Simulation summary

When Pd2SrSi2 [P4/nmm, tetragonal] is calculated with r2SCAN, the a is 4.286 angstrom, the c-axis lattice parameter is 10.08 angstrom, the crystal density is 6.393 g/cm³, the mean nearest-neighbour distance is 2.635 angstrom, the distance from strontium to the closest atom in its first coordination shell is 3.275 angstrom and the first-shell Sr bond distance (max.) is 3.792 angstrom.

When PtLaAs [I41md, tetragonal] is calculated with r2SCAN, the a is 4.242 angstrom, the c-axis lattice parameter is 15.16 angstrom, the crystal density is 9.953 g/cm³ and the mean nearest-neighbour distance is 2.734 angstrom.

When In4ZnP4Se [R3m, rhombohedral] is calculated with HSE06, the a is 4.153 angstrom, the c-axis lattice parameter is 50.72 angstrom, the crystal density is 4.783 g/cm³, the mean nearest-neighbour distance is 2.500 angstrom, the distance from zinc to the closest atom in its first coordination shell is 2.335 angstrom and the first-shell Zn bond distance (max.) is 2.553 angstrom.

We ran HSE06 on Al2CuPTe2 [I-4m2, tetragonal] and found that its a is 4.097 angstrom, its c-axis lattice parameter is 17.84 angstrom, its crystal density is 4.476 g/cm³ and its mean nearest-neighbour distance is 2.494 angstrom.

We ran PBEsol on Mn5Ga2Ge [I-4m2] (remark: not the ground state) and found that its a is 3.713 angstrom, its c-axis lattice parameter is 14.14 angstrom, its crystal density is 8.290 g/cm³, its mean nearest-neighbour distance is 2.542 angstrom, its distance from manganese to the closest atom in its first coordination shell is 2.533 angstrom and its first-shell Mn bond distance (max.) is 2.626 angstrom.

When TaW2S4Se2 [P3m1] (+2.25% biaxial strain in the (0001) plane) is calculated with r²SCAN+D3(BJ), the a is 3.332 angstrom, the c-axis lattice parameter is 19.24 angstrom, the crystal density is 7.491 g/cm³, the mean nearest-neighbour distance is 2.486 angstrom, the distance from sulfur to the closest atom in its first coordination shell is 2.445 angstrom and the first-shell S bond distance (max.) is 2.446 angstrom.

When Pd2Si5GeP4 [P1] (-1.5% uniaxial strain along [010]) is calculated with HSE06, the a is 4.882 angstrom, the lattice constant b is 5.461 angstrom, the c-axis lattice parameter is 8.122 angstrom, the crystal density is 4.445 g/cm³, the mean nearest-neighbour distance is 2.289 angstrom and the distance from silicon to the closest atom in its first coordination shell is 2.230 angstrom.

When In3MnSr [Pm-3m, cubic] is calculated with r2SCAN, the a is 5.151 angstrom, the crystal density is 5.916 g/cm³, the mean nearest-neighbour distance is 2.789 angstrom, the distance from strontium to the closest atom in its first coordination shell is 3.643 angstrom and the first-shell Sr bond distance (max.) is 3.643 angstrom.